Computed values

crystal & case & method & remark & result \\
\hline
SiO2(101) (α-cristobalite, 4.9 single silanols/nm²) & reaction O-SiHCl2* + H2O2 → O-SiHCl(OOH)* + HCl (co-reactant's ligand exchange; following O-H* + SiHCl3 → O-SiHCl2* + HCl; the grafted Si is bonded to one O of the surface), in-plane supercell area of 1.63 nm² & HSE06-D3(BJ)//r2SCAN+rVV10 with a ωB97M-V cluster correction & r2SCAN+rVV10 missed its lab check on barriers; a higher saddle may lie on the way & activation energy E_a measured from the adsorbed state 0.68 eV; ΔE‡ relative to separated reactants 0.08 eV; back-reaction barrier from the surface-bound products 0.52 eV \\
otherwise hydrogen-covered germanium (110) surface & reaction C2H4(g) → C2H4* (addition to dangling bonds; one C atom bonds to each site) at two top atoms that face each other across a trough (bare Ge and bare Ge), A = 1.36 nm² per surface cell & rev-vdW-DF2//r2SCAN+rVV10 & r2SCAN+rVV10 missed its lab check on barriers & E_a from the adsorbed state 0.15 eV; apparent activation energy (TS relative to the separated reactants) -0.43 eV; reverse reaction barrier 1.50 eV; E_a,overall (largest energy increase from any state to a later one) 0.15 eV \\
Br-terminated Si(111) with one Br per top-layer Si atom & etch step (*Si)3SiBr + Cl(g) → Si-Cl-Si, with the radical bridging the two atoms whose bond has parted (Cl• breaking the Si-Si back bond), surface area of 1.15 nm² per cell & HSE06-D3(BJ)//r2SCAN+rVV10 with a ωB97M-V cluster correction & r2SCAN+rVV10 missed its lab check on barriers; a higher saddle may lie on the way; a lower path may exist; any barrier to the etchant's arrival is left out; semilocal DFT tends to lower or remove radicals' barriers; the gas has taken charge in one state, which semilocal DFT tends to put too low; the saddle covers only a later part of the step & E_a from the adsorbed state 0.98 eV \\
hydroxylated m-HfO2(-111) (2.3 terminal OH nm⁻², 2.3 bridging OH nm⁻²) & reaction O-H* + Fe(iPr-amd)2 → O-Fe(iPr-amd)* + HiPr-amd (first ligand exchange; iPr-amd = N,N'-diisopropylacetamidinato), A = 1.31 nm² per surface cell & ωB97M-V//r2SCAN+rVV10 & r2SCAN+rVV10 missed its lab check on barriers; crowded by its periodic images & E_a from the adsorbed state 0.64 eV; apparent activation energy (TS relative to the separated reactants) -1.63 eV; reverse barrier height with respect to the products in their adsorbed state 0.95 eV \\
H-saturated 4H-SiC(000-1), where each top C atom holds one H & etch step (*Si)3CH + I(g) → (*Si)3C• + HI(g) (I• taking H), surface area of 0.98 nm² per cell & r2SCAN+rVV10 & this method missed its lab check on barriers; no saddle was found; on the hexagonally stacked one of this polytype's two terraces; semilocal DFT tends to lower or remove radicals' barriers; the gas has taken charge in one state, which semilocal DFT tends to put too low & E_a from the adsorbed state 1.66 eV \\
NH2/NH-terminated β-Si3N4(0001) (6.0 NH2/nm², 6.0 NH/nm²) & etch step (*N)2(*NH)GeF + HCl(g) → (*N)2GeClF···*NH2 (HCl adding across the Ge-N back bond (to *NH); Ge in place of the reacting Si atom), simulation cell of 1.50 nm² & HSE06-D3(BJ)//r2SCAN+rVV10 with a ωB97M-V cluster correction & r2SCAN+rVV10 missed its lab check on barriers; a higher saddle may lie on the way; a proton is already shared or passed in the adsorbed state & E_a (from the adsorbed state) 1.39 eV \\
hydroxylated α-Al2O3(0001), with 15.3 bridging OH per nm² & reaction O-H* + Mg(EtCp)2 → O-Mg(EtCp)* + EtCpH (first ligand exchange), in-plane supercell area of 1.37 nm² & RPBE//r2SCAN+rVV10 & r2SCAN+rVV10 missed its lab check on barriers & highest minimum-to-saddle barrier 1.17 eV; ΔE‡ relative to separated reactants 1.56 eV; E_b,rev (largest rise from a minimum to a transition state) 1.59 eV; overall barrier for reaction and desorption, taken as the largest uphill energy difference from any earlier to any later state 1.56 eV \\
otherwise H-covered InN(0001) & reaction OH* + H* → O* + H2(g) (elimination from an adsorbed fragment; the group's H leaves with the other site's H) at two neighbouring top atoms (In-OH and In-H), H on three top atoms in four, 1.30 nm² cell & ωB97M-V//r2SCAN+rVV10 & not checked against measurements; the surface rearranged as it relaxed & activation barrier 1.62 eV; reverse barrier height with respect to the products in their adsorbed state 0.45 eV \\
hydroxylated wurtzite ZnO(0001) surface with a bridging OH density of 5.6 nm⁻² & reaction O-H* + Zn(acac)2 → O-Zn(acac)* + Hacac (first ligand exchange), A = 1.08 nm² per surface cell & r2SCAN+rVV10 & this method missed its lab check on barriers; crowded by its periodic images; the polar slab has an unscreened field & E_a from the adsorbed state 1.33 eV; apparent activation energy (TS relative to the separated reactants) -0.95 eV; reverse barrier (from the adsorbed state) 0.75 eV \\
clean Ru(0001) surface & etch step CHF3(g) → CHF2 (on 2 Ru) + F (on 1 Ru) (CHF3 breaking its C-F bond), surface area of 1.01 nm² per cell & RPBE//r2SCAN+rVV10 & not checked against measurements; a lower path may exist; its electronic state is in doubt & E_a from the adsorbed state 1.80 eV; energy of the transition state relative to the isolated reactants 2.04 eV; E_a,rev 1.73 eV; E_a,overall (largest rise from any state to a later one) 2.04 eV \\
hydroxylated anatase-phase TiO2(001) at a terminal OH density of 4.7 nm⁻² & etch step *Ti + *OH + HI(g) → *Ti-I + H2O(g) (HI turning OH into H2O), surface area of 1.28 nm² per cell & HSE06-D3(BJ)//r2SCAN+rVV10 & not checked against measurements; a barrierless path may exist; a higher saddle may lie on the way; the saddle covers only a later part of the step; the saddle may be that of another motion & activation barrier from the start of the path 0.25 eV; energy of the transition state relative to the isolated reactants -0.34 eV \\